First-principles data

## gaseous FeH(CO)4⁻, singlet, anion of: tetracarbonylhydridoiron
ωB97X-D3(BJ) results
Fe–H interatomic distance: 1.528 Å
shortest central atom–ligand distance d(Fe–C): 1.760 Å
largest Fe–C separation between centre and ligand: 1.768 Å
minimum C-Fe-C angle: 98 deg
largest angle subtended at Fe by two C atoms: 118 deg
minimum C-Fe-H angle: 82 deg

## gaseous FeH(CO)2⁻, triplet, anion of: dicarbonylhydridoiron
ωB97X-D3(BJ) results
Fe–H interatomic distance: 1.694 Å
distance from the iron centre to a ligand carbon atom: 1.811 Å
θ(C–Fe–C): 94 deg
θ(C–Fe–H): 133 deg

## gaseous FeH(CO), name: carbonylhydridoiron
ωB97X-D3(BJ) results
Fe–H interatomic distance: 1.626 Å
Fe–C interatomic distance: 1.844 Å
θ(C–Fe–H): 180 deg

## gaseous FeH(CO)⁻, triplet, anion of: carbonylhydridoiron
ωB97X-D3(BJ) results
Fe–H interatomic distance: 1.661 Å
Fe–C interatomic distance: 1.737 Å
θ(C–Fe–H): 180 deg